Simulation summary

1. Pt_Te in free-standing monolayer 2H-MoTe2: r2SCAN+rVV10 with spin–orbit coupling (remark: such values missed their lab check) ε(2−/−) − Ev 1.58 eV, Ec − ε(2−/−) -0.54 eV, vacuum-referenced (-1/-2) charge transition level -3.36 eV